## ZnMgP2Se6 (P2_1)
r2SCAN+rVV10 results
magnetic moment per atom: 0.00 μB/atom

## Cu6YTl8LiF24 (Pm-3)
GGA-PBEsol results
E_f: -1.92 eV/atom

## SrO3 (Aea2), H interstitial (H_i)
the study of a defect (r2SCAN, against HSE06's band edges) results
energy of formation of the defect with the Fermi energy at the gap centre, in the growth limit that favours it: -0.88 eV

## ilmenite-type ZnTiO3 (R-3), (0001) surface
r2SCAN meta-GGA results
surface energy γ: 0.73 J m-2

## Sn3HfO8 (Pmmm), gap: HSE06, wavelength: 589, thickness: 500
r2SCAN with independent particles and HSE06's gap, where absorption reaches 1 per μm results
remark: 0.73 eV above the gap
optical absorption edge taken at α = 1 μm⁻¹: 3.91 eV

## Cs15Ca16PdI16Br32 (Cm)
r2SCAN0 results
cell volume per atom: 39.2 Å³ per atom

## RhScSi (Pnma)
r2SCAN meta-GGA results
B_0: 159 GPa

## Li2Mo3Se4 (R-3)
r2SCAN meta-GGA results
elastic shear modulus: 35 GPa
elastic modulus (E): 88 GPa